* Pt3SeS5 (space group P3m1): SG4 calculated bandgap 0.37 eV
* SnMgSe2 (space group P63mc): BEEF-vdW calculated bandgap 1.14 eV